With SevenNet-0 (machine-learned potential), we obtain for MoGeO2 (space group R-3m) (remark: doubtful: it relaxed to a cell whose proportions differ from the given one's by over 8%) a Hill shear modulus of 37.43 GPa, a Hill-averaged Young's modulus of 96.90 GPa, an elastic tensor component C11 of 59.93 GPa, an elastic tensor component C12 of 21.45 GPa, an elastic tensor component C13 of 94.30 GPa and an elastic tensor component C33 of 569.7 GPa.

Calculations on CuFeN (space group P4/nmm, #129) (at 4 GPa) with HSE06 hybrid DFT yield an electronic density of states near the Fermi level (within about 0.2 eV) of 0.262 states/eV per atom, a DOS spin polarization near E_F of -21.55 % and a maximum local spin moment of 3.740 μ_B.

Calculations on AlB5N6 (space group P3m1) with r2SCAN meta-GGA (remark: without LO-TO splitting) yield a highest-frequency Γ mode without LO–TO splitting of 1267 cm⁻¹.

With GGA-PBEsol, we obtain for Sr4MgCdP2As2 (space group Pm) a lowest zone-center optical phonon frequency (negative if imaginary) of 52.62 cm⁻¹.

Calculations on GaSrSb (space group P3m1, #156) with r2SCAN meta-GGA yield a cell volume per atom of 29.6 A^3/atom.

Calculations on Nb₂SrBa₃O₉ (space group P3̄m1, #164) with DD-RSH-CAM yield a calculated E_g of 5.73 eV.

With GGA-PBEsol, we obtain for Fe6ZnGe (space group P4/mmm) (+1.6% biaxial strain in the (001) plane, other dimensions held) a lowest zone-center optical phonon frequency (negative if imaginary) of 151.4 cm⁻¹.

Calculations on Rb₂H₂Te (space group C2/c, #15) (+0.8% biaxial strain in the (100) plane) with optB86b-vdW yield a calculated E_g of 2.97 eV.